Computed values

RPA@r2SCAN predicts that Ta2PtCu3 (R-3m) has a ΔH_f of -0.05 eV per atom.
r2SCAN+SOC predicts that orthorhombic GaZn2AgSr (Imm2, orthorhombic) has a ΔH_f of -0.29 eV per atom.
rMS-RPBEl predicts that RbLiCdSeS (C2221) has a ΔH_f of -1.03 eV per atom.
PBEsol predicts that tetragonal CoAl2 (P4/mmm, tetragonal) has a ΔH_f of -0.43 eV per atom.
r2SCAN predicts that tetragonal TiScO (P4/nmm, tetragonal) has a ΔH_f of -2.12 eV per atom.
BEEF-vdW gives orthorhombic SnPd2Mg2 (Immm, orthorhombic) a ΔH_f of -0.50 eV per atom.
PET-MAD-S 1.6 (machine-learned potential) gives tetragonal HfLaAs (P4/nmm, tetragonal) a ΔH_f of -1.04 eV per atom.
LDA gives monoclinic YLaRb2O4 (P2/m, monoclinic) a ΔH_f of -2.95 eV per atom.